Simulation summary

Al4BP5 (R3m, No. 160)
functional: PET-OMAD-S (machine-learned potential)
elastic modulus C44: 41.88 GPa
isotropic Poisson ratio (VRH): 0.281
empirically estimated Vickers hardness: 6.999 GPa
polycrystalline longitudinal elastic wave velocity v_l: 7.900 km s⁻¹
polycrystalline transverse sound velocity: 4.363 km s⁻¹
Debye temperature from elastic constants: 545.7 K

Ga3AsSb2 (P-3m1, No. 164), with the lattice vectors of In3AsSb2
functional: HSE06
computed bandgap: 0.00 eV

Be4CdS5 (I-4m2, No. 119)
functional: PET-OMAD-S (machine-learned potential)
G_H: 46.69 GPa
Young's modulus (Voigt–Reuss–Hill average): 118.4 GPa
elastic modulus C11: 156.2 GPa
elastic modulus C12: 30.83 GPa
elastic modulus C13: 62.73 GPa
elastic modulus C33: 142.4 GPa

ScLaPt2Al2 (P-3m1), at 8 GPa
functional: r²SCAN
remark: without LO-TO splitting
top zone-centre optical mode: 357 cm^-1

chalcopyrite copper aluminum diselenide (I-42d, No. 122), +2.25% axial strain in the [110] direction
functional: LDA
remark: without LO-TO splitting
top zone-centre optical mode: 361 cm^-1

B2 ruthenium monosilicide, -1.2% axial strain in the [111] direction
functional: r²SCAN
remark: without LO-TO splitting
top zone-centre optical mode: 266 cm^-1

Ag2ZnSiO4 (I-42m, No. 121)
functional: HSE06
computed bandgap: 2.04 eV

Mg3Pb4S7 (R-3m, No. 166), +2.25% axial strain in the [0001] direction
functional: r²SCAN
remark: without LO-TO splitting
top zone-centre optical mode: 333 cm^-1

TiRu2RhAl2 (Cmmm)
functional: WC
density of states within about 0.2 eV of the Fermi energy: 0.415 states/eV per atom

Cs3WO3F3 (R3, No. 146)
functional: r²SCAN+D3(BJ)
lowest zone-center optical phonon frequency (negative if imaginary): 39.83 cm^-1
average electronic part of the relative permittivity: 2.621
long-wavelength index of refraction (isotropic average): 1.619
signed birefringence (n_ε − n_ω): -0.056

Hg4PbSe4Te (Imm2, No. 44)
functional: PBEsol
remark: without LO-TO splitting
top zone-centre optical mode: 163 cm^-1

Mg2TeSe (P-4m2)
functional: PBEsol
average volume per atom: 29.6 Å³/atom